Computed values

At the r2SCAN level, bcc Mo Σ5 (210)[001] symmetrical tilt grain boundary with Pt impurity (lowest-energy site, one solute atom per 0.89 nm²) shows a shortest Pt–Mo interatomic distance involving the solute of 2.57 Å, a q_Bader of the Pt solute of -1.38 e and a site volume of the Pt solute from Voronoi tessellation of 15.5 Å3.